1. VNbSe₄ (P2/m), atomically thin sheet, layer number N = 1: vdW-DF-cx maximum atom-resolved spin moment 1.105 μB
2. Li₂NbBiO₆ (R3), Sn_{Bi}, 1 out of 4: DFT (PBE) maximum atom-resolved spin moment 0.059 μB
3. double perovskite Ba₂NiWO₆: r2SCAN meta-GGA maximum atom-resolved spin moment 1.701 μB [expt.: ordered moment = 2.3 μB (perovskite, for Ni, neutron diffraction)]
4. MgNi₂O₃ (P3̄m1), (101̄0) surface plane, 7.7 Å thick layer: PW91 maximum atom-resolved spin moment 1.502 μB